DFT results

perovskite BaTiO3 with 1 Al and 1 Nb both substituting for Ti per 8 formula units, lowest-energy configuration found, zero stress, space group Cm, pseudocubic axes with a ≤ b ≤ c
functional: GGA-PBEsol
remark: not checked against measurements; the cell is polar, so this may be a frozen ferroelectric's response; includes local shifts around the defects
point-charge polarization with formal ionic charges: 14.0 μC cm⁻²

Y-doped rutile TiO2 with 2 Y replacing Ti and 1 O vacancy per 8 formula units, lowest arrangement found, (110) film clamped to the lattice of SnO2, space group Imm2, the ideal rutile cell's axes a ≤ b
functional: LDA
remark: not checked against measurements; for one orientation of the dopants; the film keeps a shear from its dopants' order; undoped rutile TiO2 comes out much too soft; includes local shifts around the defects
point-charge polarization with formal ionic charges: 10.2 μC cm⁻²

perovskite SrTiO3:Nd,Al (1 Nd_Sr + 1 Al_Ti per 8 f.u.), one special quasirandom structure, stress-free, space group P1, pseudo-cubic axes ordered a ≤ b ≤ c
functional: LDA
remark: not checked against measurements; the cell is polar, so this may be a frozen ferroelectric's response; omits the quantum motion that keeps real SrTiO3 non-polar; includes local shifts around the defects
point-charge polarization with formal ionic charges: 3.8 μC cm⁻²

anatase cell of 16 TiO2 units in which erbium replaces 1 of the titanium atoms and fluorine replaces 1 of the oxygen atoms, most stable configuration found, fully relaxed, Pm symmetry, ideal anatase axes, a ≤ b
functional: GGA-PBEsol
remark: not checked against measurements; functionals disagree on whether it's polar; the cell is polar, so this may be a frozen ferroelectric's response; includes local shifts around the defects
point-charge polarization with formal ionic charges: 2.2 μC cm⁻²

perovskite BaZrO3:In,F (1 In_Zr + 1 F_O per 8 f.u.), min-energy config. found, stress = 0, SG Pm, axes apc ≤ bpc ≤ cpc
functional: GGA-PBEsol
remark: not checked against measurements; the cell is polar, so this may be a frozen ferroelectric's response; its symmetry isn't settled; includes local shifts around the defects
point-charge polarization with formal ionic charges: 1.7 μC cm⁻²

perovskite BaTiO3 with 1 Nd for Ba and 1 Al for Ti in 8 formula units, one quasi-random cell, stress-free, space group R3m, pseudocubic axes a ≤ b ≤ c
functional: LDA
remark: not checked against measurements; the cell is polar, so this may be a frozen ferroelectric's response; includes local shifts around the defects
point-charge polarization with formal ionic charges: 11.1 μC cm⁻²

perovskite BaTiO3:Sr,Zr (4 Sr_Ba + 4 Zr_Ti per 8 f.u.), one special quasirandom structure, stress-free, space group P1, pseudo-cubic axes ordered a ≤ b ≤ c
functional: r²SCAN+rVV10
remark: not checked against measurements; the cell is polar, so this may be a frozen ferroelectric's response; includes local shifts around the defects
point-charge polarization with formal ionic charges: 13.0 μC cm⁻²